First-principles data

Task: estimate the DFT (r2SCAN) result for Ba2Au2Zn (C2/m) (+1.6% biaxial strain in the (001) plane).
Answer: density of states within about 0.2 eV of the Fermi level 0.671 states/eV per atom, energy relative to the unstrained cell 1.953 meV/atom and mean in-plane stress, positive in tension 0.685 GPa

Task: estimate the DFT-PBEsol result for Al5CoNiRu3 (P4mm) (at 4 GPa).
Answer: density of states within about 0.2 eV of the Fermi level 0.555 states/eV per atom

Q: What does HSEsol give for GaGeMn6 (P4/mmm) (-2% biaxial strain in the (100) plane)?
A: The density of states within about 0.2 eV of the Fermi level is 0.345 states/eV per atom, the spin polarisation near the Fermi level is 19.94 % and the largest spin moment on one atom is 4.383 μB.

Q: What does DFT (r2SCAN) give for Ir8Ni (I4/mmm)?
A: The density of states within about 0.2 eV of the Fermi level is 1.044 states/eV per atom.

Q: What does LDA (VWN) give for LaZr2Pd2 (I4/mmm)?
A: The density of states within about 0.2 eV of the Fermi level is 0.826 states/eV per atom.

Q: What does DFT (LDA) give for CuS4Zn3 (P-43m) (+3% uniaxial strain along [111])?
A: The density of states within about 0.2 eV of the Fermi level is 0.585 states/eV per atom.

Q: What does rev-vdW-DF2 give for WTlOCl4 (C2/m) (remark: doubtful: a missing or small moment may come from starting with too little spin, or none)?
A: The density of states within about 0.2 eV of the Fermi level is 0.856 states/eV per atom.

Q: What does DFT-PBEsol give for Ag2Co4MoTi (P-4m2)?
A: The density of states within about 0.2 eV of the Fermi level is 0.559 states/eV per atom.

Q: What does DFT-PBEsol give for Cu2GePY (I4mm)?
A: The density of states within about 0.2 eV of the Fermi level is 0.448 states/eV per atom.

Q: What does DFT (r2SCAN) give for Fe4Mn3Pt (C2/m)?
A: The density of states within about 0.2 eV of the Fermi level is 0.905 states/eV per atom, the spin polarisation near the Fermi level is -5.92 % and the largest spin moment on one atom is 3.135 μB.

Q: What does DFT (r2SCAN) give for Sn2SiGe2 (R3m) (+2.4% biaxial strain in the (0001) plane, other dimensions held)?
A: The density of states within about 0.2 eV of the Fermi level is 0.063 states/eV per atom, the energy relative to the unstrained cell is 12.41 meV/atom and the mean in-plane stress, positive in tension is 3.048 GPa.

Task: estimate the vdW-DF-cx result for TiBrI2 (Ama2) (+2% uniaxial strain along [010]) (remark: doubtful: the k-mesh, or the interpolation on it, may be too coarse).
Answer: density of states within about 0.2 eV of the Fermi level 1.195 states/eV per atom, spin polarisation near the Fermi level 83.65 % and largest spin moment on one atom 0.453 μB